DFT results

Task: estimate the PBEsol result for beta1-trinickel silicide (remark: doubtful).
Answer: density of states within about 0.2 eV of the Fermi level 0.452 states/eV per atom

Q: What does LDA give for AlGaNAs (R3m)?
A: The density of states within about 0.2 eV of the Fermi level is 0.156 states/eV per atom and the mean Fermi velocity is 4.791 10⁵ m/s.

Task: estimate the RPBE result for the NiZrGe2 (100) surface (Pmn21) (7.8 Å thick film).
Answer: density of states within about 0.2 eV of the Fermi level 0.460 states/eV per atom

Q: What does PBEsol give for the CuCo (11-20) surface (R-3m) (6.2 Å thick film)?
A: The density of states within about 0.2 eV of the Fermi level is 0.964 states/eV per atom, the spin polarisation near the Fermi level is -71.33 % and the largest spin moment on one atom is 1.811 μB.

Task: estimate the PBEsol result for the (001) surface of bcc Fe (Im-3m) (7.1 Å film).
Answer: density of states within about 0.2 eV of the Fermi level 1.096 states/eV per atom, spin polarisation near the Fermi level -47.35 % and largest spin moment on one atom 2.953 μB

Q: What does rSCAN give for a (010) film of WTa (t_film ≈ 9 Å, surface ∥ parent {110}_cubic, outermost Ta → Nb)?
A: The density of states within about 0.2 eV of the Fermi level is 0.753 states/eV per atom.

Task: estimate the AM05 result for the MoNb (100) surface (Cmmm) (8.0 Å thick film).
Answer: density of states within about 0.2 eV of the Fermi level 1.062 states/eV per atom

Task: estimate the PBE result for Ge3C (P-4m2) (remark: doubtful).
Answer: density of states within about 0.2 eV of the Fermi level 0.066 states/eV per atom

Task: estimate the LDA result for the rock-salt titanium nitride (001) surface (Fm-3m) (8.3 Å thick film).
Answer: density of states within about 0.2 eV of the Fermi level 0.515 states/eV per atom

Task: estimate the PBEsol result for a (001) film of nickel monosilicide (slab thickness of about 11 Å).
Answer: density of states within about 0.2 eV of the Fermi level 0.362 states/eV per atom

Q: What does PBEsol give for δ-SnAu (P63/mmc)?
A: The density of states within about 0.2 eV of the Fermi level is 0.317 states/eV per atom and the mean Fermi velocity is 11.41 10⁵ m/s.

Q: What does PBE give for In3Ni2 (P-3m1)?
A: The density of states within about 0.2 eV of the Fermi level is 0.336 states/eV per atom.

Q: What does LDA+SOC give for a (100) film of titanium monosilicide (slab thickness of about 11 Å) (remark: doubtful)?
A: The density of states within about 0.2 eV of the Fermi level is 0.652 states/eV per atom.

Q: What does PBE give for the Ti2CN (11-20) surface (R-3m) (9.0 Å thick film)?
A: The density of states within about 0.2 eV of the Fermi level is 0.438 states/eV per atom.

Q: What does PBE give for the (100) surface of Cu2Sb-type MnAlGe (P4/nmm) (7.7 Å film)?
A: The density of states within about 0.2 eV of the Fermi level is 0.633 states/eV per atom, the spin polarisation near the Fermi level is -11.14 % and the largest spin moment on one atom is 2.587 μB.

Task: estimate the PBE result for a (0001) film of Cu2Al3 (about 10 Å thick, with Ir for the outermost Al).
Answer: density of states within about 0.2 eV of the Fermi level 0.586 states/eV per atom